## ordered In0.5Ga0.5S0.5Te0.5 (Pmn2_1)
PBEsol results
bulk modulus: 28 GPa